LuCuO2 [R-3m, No. 166]
functional: r2SCAN
average electron effective mass: 0.67 m0